Simulation summary

Q: What does harmonic transition-state theory on RPBE//rev-vdW-DF2 give for the step in which adsorbed Al(C2H5)3Cl and adsorbed Rh(PF3)2 react to give adsorbed Al(C2H5)2Cl and adsorbed Rh(C2H5)(PF3)2 on Al/Rh-terminated RhAl(110) (remark: only an estimate, as no saddle converged; further bonds break past the saddle)?
A: The log10 of the forward reaction rate per site in s⁻¹ at unit coverages and 200 °C is -0.1, the log10 of the forward reaction rate per site in s⁻¹ at unit coverages and 300 °C is 2.1, the log10 of the forward reaction rate per site in s⁻¹ at unit coverages and 400 °C is 3.6 and the log10 of the reverse rate constant in s⁻¹ at 300 °C, per site at unit coverages is 2.8.

Q: What does harmonic transition-state theory on r2SCAN+rVV10//rev-vdW-DF2 give for the reaction Ir(CH2CHCH2)2* + O* → Ir(CH2CHCH2)(CH2CCH2)* + OH* on the Ir(111) surface (remark: the same calculation in rev-vdW-DF2 missed its lab check on barriers; the barrier may be far too high, as the path may not begin at the reactant's lowest pose)?
A: The log10 of the forward reaction rate per site in s⁻¹ at unit coverages and 200 °C is -2.3, the log10 of the forward reaction rate per site in s⁻¹ at unit coverages and 300 °C is 0.4, the log10 of the forward reaction rate per site in s⁻¹ at unit coverages and 400 °C is 2.4 and the log10 of the reverse rate constant in s⁻¹ at 300 °C, per site at unit coverages is -0.2.

Q: What does harmonic transition-state theory on RPBE//rev-vdW-DF2 give for *MoBr4 + *SiI3 → *MoBr3 + *SiBrI3 on Si-terminated tetragonal-phase MoSi2(112) (remark: close to its periodic image, so may depend on the cell's size; the path may rise further; only an estimate, as no saddle converged)?
A: The log10 of the forward reaction rate per site in s⁻¹ at unit coverages and 200 °C is -6.7, the log10 of the forward reaction rate per site in s⁻¹ at unit coverages and 300 °C is -3.3, the log10 of the forward reaction rate per site in s⁻¹ at unit coverages and 400 °C is -1.0 and the log10 of the reverse rate constant in s⁻¹ at 300 °C, per site at unit coverages is -8.6.

Task: estimate the harmonic transition-state theory on optB88-vdW//rev-vdW-DF2 result for the reaction AlH2(Cp)* → AlH2* + (Cp)* on Al/Ni-terminated NiAl(110) (remark: the same calculation in rev-vdW-DF2 missed its lab check on barriers; no saddle was found on the path).
Answer: log10 of the forward rate constant in s⁻¹ at 200 °C 6.2, log10 of the forward rate constant in s⁻¹ at 300 °C 7.4, log10 of the forward rate constant in s⁻¹ at 400 °C 8.2, log10 of the reverse rate constant in s⁻¹ at 300 °C, per site at unit coverages 11.2 and log10 of the reactive uptake coefficient per gas-surface collision at T = 300 °C 0.0

Task: estimate the harmonic transition-state theory on RPBE//rev-vdW-DF2 result for dissociation of adsorbed SiF3I into SiF3* and I* on Si-terminated CoSi2(111) (remark: the reactant is unbound in this method, so this means little).
Answer: log10 of the forward rate constant in s⁻¹ at 200 °C 4.6, log10 of the forward rate constant in s⁻¹ at 300 °C 6.0 and log10 of the forward rate constant in s⁻¹ at 400 °C 7.0

Q: What does harmonic transition-state theory on RPBE//rev-vdW-DF2 give for the H2* + I* → HI* + H* step on the N/Ti-terminated (100) facet of TiN (remark: no saddle, and the path may rise further)?
A: The log10 of the forward reaction rate per site in s⁻¹ at unit coverages and 200 °C is -6.6, the log10 of the forward reaction rate per site in s⁻¹ at unit coverages and 300 °C is -3.3, the log10 of the forward reaction rate per site in s⁻¹ at unit coverages and 400 °C is -1.0 and the log10 of the reverse rate constant in s⁻¹ at 300 °C, per site at unit coverages is 12.7.

Task: estimate the harmonic transition-state theory on r2SCAN+rVV10//rev-vdW-DF2 result for CH2C(CH)CH2* dissociation to CH2CCH2* + CH* on Si-terminated WSi2(112) (tetragonal phase) (remark: the same calculation in rev-vdW-DF2 missed its lab check on barriers; the barrier may be too low, as DFT didn't follow the whole path).
Answer: log10 of the forward rate constant in s⁻¹ at 200 °C -2.0, log10 of the forward rate constant in s⁻¹ at 300 °C 0.6 and log10 of the forward rate constant in s⁻¹ at 400 °C 2.5

Q: What does harmonic transition-state theory on RPBE//rev-vdW-DF2 give for the decomposition of surface-bound CH3CH2C(O)CCHCHCH to surface-bound CH3CH2C(O)CCHCHC and hydrogen adatom on Co(0001)?
A: The log10 of the forward rate constant in s⁻¹ at 200 °C is 8.9, the log10 of the forward rate constant in s⁻¹ at 300 °C is 9.7, the log10 of the forward rate constant in s⁻¹ at 400 °C is 10.3 and the log10 of the reverse rate constant in s⁻¹ at 300 °C, per site at unit coverages is 8.6.

Task: estimate the harmonic transition-state theory on r2SCAN+rVV10//rev-vdW-DF2 result for the reaction Mo(HN(CH3)2)(N(CH3)2)(NH2)* → Mo(N(CH3)2)(NH2)* + HN(CH3)2* on Mo/N-terminated β-Mo2N(001) (remark: the same calculation in rev-vdW-DF2 missed its lab check on barriers; only an estimate, as no saddle converged).
Answer: log10 of the forward rate constant in s⁻¹ at 200 °C 5.1, log10 of the forward rate constant in s⁻¹ at 300 °C 6.6, log10 of the forward rate constant in s⁻¹ at 400 °C 7.7 and log10 of the reverse rate constant in s⁻¹ at 300 °C, per site at unit coverages 4.8

Q: What does harmonic transition-state theory on RPBE//rev-vdW-DF2 give for scission of surface-bound Si2 to 2 surface-bound Si atoms on the Al/Sc termination of Al3Sc(111) (remark: the saddle has no imaginary mode on a rigid slab; the barrier may be too low, as DFT didn't follow the whole path)?
A: The log10 of the forward rate constant in s⁻¹ at 200 °C is 12.3, the log10 of the forward rate constant in s⁻¹ at 300 °C is 12.4, the log10 of the forward rate constant in s⁻¹ at 400 °C is 12.5 and the log10 of the reverse rate constant in s⁻¹ at 300 °C, per site at unit coverages is 6.6.

Q: What does harmonic transition-state theory on optB88-vdW//rev-vdW-DF2 give for N2H4* + F* → NH2NH* + HF* over Mo(110) at an F precoverage of 7.1 per nm² (in-plane cell area 1.12 nm²) (remark: the same calculation in rev-vdW-DF2 missed its lab check on clean surfaces' barriers; the layer rearranges into a higher form than its reference, and a lower one may exist)?
A: The log10 of the forward reaction rate per site in s⁻¹ at unit coverages and 200 °C is 5.0, the log10 of the forward reaction rate per site in s⁻¹ at unit coverages and 300 °C is 6.4 and the log10 of the forward reaction rate per site in s⁻¹ at unit coverages and 400 °C is 7.3.

Q: What does harmonic transition-state theory on RPBE//rev-vdW-DF2 give for the elementary step *NH → *H + *N on Ru(0001)?
A: The log10 of the forward rate constant in s⁻¹ at 200 °C is 3.2, the log10 of the forward rate constant in s⁻¹ at 300 °C is 5.0, the log10 of the forward rate constant in s⁻¹ at 400 °C is 6.3 and the log10 of the reverse rate constant in s⁻¹ at 300 °C, per site at unit coverages is 2.6.

Q: What does harmonic transition-state theory on r2SCAN+rVV10//rev-vdW-DF2 give for the reaction acac* + HI* → Hacac* + I* on Rh(111) (Hacac: acetylacetone (enol), acac: acetylacetonate) (remark: the same calculation in rev-vdW-DF2 missed its lab check on barriers; no saddle, as the path falls straight to the products; the slab's lower magnetic state isn't used)?
A: The log10 of the forward reaction rate per site in s⁻¹ at unit coverages and 200 °C is 13.0, the log10 of the forward reaction rate per site in s⁻¹ at unit coverages and 300 °C is 13.1, the log10 of the forward reaction rate per site in s⁻¹ at unit coverages and 400 °C is 13.1 and the log10 of the reverse rate constant in s⁻¹ at 300 °C, per site at unit coverages is -2.5.

Task: estimate the harmonic transition-state theory on optB88-vdW//rev-vdW-DF2 result for the reaction TiCpCl2* → TiCl2* + (Cp)* on Si-terminated C49-TiSi2(021) (axes a < c < b) (remark: the same calculation in rev-vdW-DF2 missed its lab check on barriers; the surface itself rearranges; a much lower path may exist; DFT didn't follow the whole path).
Answer: log10 of the forward rate constant in s⁻¹ at 200 °C -5.9, log10 of the forward rate constant in s⁻¹ at 300 °C -2.5 and log10 of the forward rate constant in s⁻¹ at 400 °C -0.1

Task: estimate the harmonic transition-state theory on optB88-vdW//rev-vdW-DF2 result for the reaction AlI* + H* → Al* + HI* on Al/Co-terminated CoAl(110) (remark: the same calculation in rev-vdW-DF2 missed its lab check on barriers; no saddle, and the path may rise further).
Answer: log10 of the forward reaction rate per site in s⁻¹ at unit coverages and 200 °C -9.3, log10 of the forward reaction rate per site in s⁻¹ at unit coverages and 300 °C -5.3 and log10 of the forward reaction rate per site in s⁻¹ at unit coverages and 400 °C -2.4

Q: What does harmonic transition-state theory on optB88-vdW//rev-vdW-DF2 give for SiCl + H → HCl + Si (all species adsorbed on Ni-terminated δ-Ni2Si(100), indexed with b < a < c) (remark: the same calculation in rev-vdW-DF2 missed its lab check on barriers)?
A: The log10 of the forward reaction rate per site in s⁻¹ at unit coverages and 200 °C is -0.2, the log10 of the forward reaction rate per site in s⁻¹ at unit coverages and 300 °C is 2.1 and the log10 of the forward reaction rate per site in s⁻¹ at unit coverages and 400 °C is 3.7.

Task: estimate the harmonic transition-state theory on RPBE//rev-vdW-DF2 result for the reaction AlH3Cl* + Cu* → AlH2Cl* + CuH* on Cu(111) (remark: the saddle is only one stage's, and another may be higher; DFT didn't follow the whole path).
Answer: log10 of the forward reaction rate per site in s⁻¹ at unit coverages and 200 °C 10.6, log10 of the forward reaction rate per site in s⁻¹ at unit coverages and 300 °C 11.1, log10 of the forward reaction rate per site in s⁻¹ at unit coverages and 400 °C 11.4 and log10 of the reverse rate constant in s⁻¹ at 300 °C, per site at unit coverages 12.3

Q: What does harmonic transition-state theory on optB88-vdW//rev-vdW-DF2 give for the decomposition of surface-bound CNH2 to surface-bound CNH and hydrogen adatom on W(110) (remark: the same calculation in rev-vdW-DF2 missed its lab check on barriers)?
A: The log10 of the forward rate constant in s⁻¹ at 200 °C is 2.8, the log10 of the forward rate constant in s⁻¹ at 300 °C is 4.7, the log10 of the forward rate constant in s⁻¹ at 400 °C is 6.1 and the log10 of the reverse rate constant in s⁻¹ at 300 °C, per site at unit coverages is -1.2.

Q: What does harmonic transition-state theory on r2SCAN+rVV10//rev-vdW-DF2 give for AlH2I(ads) → AlH2(ads) + I(ads) on Al-terminated γ-TiAl(110) (remark: the same calculation in rev-vdW-DF2 missed its lab check on barriers; a bond is so stretched that an adsorbate may be little more than its pieces; the slab's lower magnetic state isn't used)?
A: The log10 of the forward rate constant in s⁻¹ at 200 °C is 8.2, the log10 of the forward rate constant in s⁻¹ at 300 °C is 9.0 and the log10 of the forward rate constant in s⁻¹ at 400 °C is 9.5.

Q: What does harmonic transition-state theory on optB88-vdW//rev-vdW-DF2 give for the reaction CH2CHC(O)CHCCHC* + O* → CHCHC(O)CHCCHC* + OH* on the Ni(111) surface (remark: the same calculation in rev-vdW-DF2 missed its lab check on barriers)?
A: The log10 of the forward reaction rate per site in s⁻¹ at unit coverages and 200 °C is -2.5, the log10 of the forward reaction rate per site in s⁻¹ at unit coverages and 300 °C is 0.2, the log10 of the forward reaction rate per site in s⁻¹ at unit coverages and 400 °C is 2.1 and the log10 of the reverse rate constant in s⁻¹ at 300 °C, per site at unit coverages is 3.2.

Task: estimate the harmonic transition-state theory on optB88-vdW//rev-vdW-DF2 result for the reaction TaNBr2* → TaNBr* + Br* on N-terminated ε-TaN(10-11) (remark: the same calculation in rev-vdW-DF2 missed its lab check on barriers).
Answer: log10 of the forward rate constant in s⁻¹ at 200 °C 8.3, log10 of the forward rate constant in s⁻¹ at 300 °C 9.0, log10 of the forward rate constant in s⁻¹ at 400 °C 9.5 and log10 of the reverse rate constant in s⁻¹ at 300 °C, per site at unit coverages 8.1

Task: estimate the harmonic transition-state theory on r2SCAN+rVV10//rev-vdW-DF2 result for the reaction CH3NH* → CH2NH* + H* on Ni/Si-terminated NiSi(111) (remark: the same calculation in rev-vdW-DF2 missed its lab check on barriers; the barrier may be too low, as DFT didn't follow the whole path).
Answer: log10 of the forward rate constant in s⁻¹ at 200 °C 2.5, log10 of the forward rate constant in s⁻¹ at 300 °C 4.1, log10 of the forward rate constant in s⁻¹ at 400 °C 5.2 and log10 of the reverse rate constant in s⁻¹ at 300 °C, per site at unit coverages 0.0

Q: What does harmonic transition-state theory on RPBE//rev-vdW-DF2 give for the reaction Al(CH3)Cl2* → AlCl2* + CH3* on Al-terminated RuAl(100)?
A: The log10 of the forward rate constant in s⁻¹ at 200 °C is 3.9, the log10 of the forward rate constant in s⁻¹ at 300 °C is 5.5, the log10 of the forward rate constant in s⁻¹ at 400 °C is 6.6, the log10 of the reverse rate constant in s⁻¹ at 300 °C, per site at unit coverages is 9.6 and the log10 of the reactive uptake coefficient per gas-surface collision at T = 300 °C is -1.0.

Q: What does harmonic transition-state theory on r2SCAN+rVV10//rev-vdW-DF2 give for the reaction Al(CH3)3I* + TiI3* → Al(CH3)2I* + Ti(CH3)I3* on Al-terminated Al3Ti(110) (remark: the same calculation in rev-vdW-DF2 missed its lab check on barriers; may include the slab's own magnetism; only an estimate, as no saddle converged)?
A: The log10 of the forward reaction rate per site in s⁻¹ at unit coverages and 200 °C is 7.7, the log10 of the forward reaction rate per site in s⁻¹ at unit coverages and 300 °C is 8.6 and the log10 of the forward reaction rate per site in s⁻¹ at unit coverages and 400 °C is 9.1.